Simulation summary

* CdI2-type SnSe2: SevenNet-0+D3(BJ) (machine-learned potential) (remark: without LO-TO splitting) highest zone-center phonon frequency 196 cm-1